r²SCAN predicts that cubic Ga3RuY (Pm-3m) has a mean density of states in a window of roughly ±0.4 eV centred on EF of 0.395 states/eV per atom. GGA-PBEsol gives a Cu substitutional on Co (Cu_Co) in hexagonal CoNb3S6 (P6322) (1 out of 4) a mean density of states in a window of roughly ±0.4 eV centred on EF of 0.487 states/eV per atom.